formula, space group, system, method, remark, specific surface energy [J/m²]
Ga8BiAs7, F-43m, (331) surface, r2SCAN, -, 0.78
Ti₃HfO₈, #4, (001)-oriented surface, r2SCAN, -, 1.07
Zn₂CuNi, #225, "(111)-oriented surface, NM calculation", r2SCAN, -, 1.63
(CO2)(SO2F2), Cmm2, (101) surface, r²SCAN+rVV10, -, 0.13
La5CSb3, P63/mcm, (21-32) surface, r2SCAN, perhaps lowered by a distortion, 0.86
Cr(HF2)3, R-3, (11-20) surface, r²SCAN+U+rVV10, -, 0.55
Th₄Al₈LaSr₃O₂₄, #155, (101̄0)-oriented surface, r²SCAN+U, -, 1.29
PbZn4SnO4, P1, (001) surface, r²SCAN+rVV10, -, 0.43